DFT results

According to r²SCAN ΔSCF, a Ga atom (with a share of the trapped electrons; neighbours O at 1.82, 1.88 and 1.94 Å; nearest metal Ga at 2.48 Å; 1.45 Å from the defect) at an O vacancy (charge 0; the missing O was bonded to 3 Ga; nearest metals Ga at 1.5 Å, Ga at 1.5 Å, Ga at 3.4 Å, Ga at 3.7 Å and Ga at 3.7 Å) in a-In-Ga-O (cation ratio In:Ga = 1:5) (remark: not checked against measurements; a learned potential made the glass; includes a lasting rearrangement of the glass) has an E_B(Ga 2p) − ⟨E_B(Ga 2p, defect-free film)⟩ of -0.90 eV.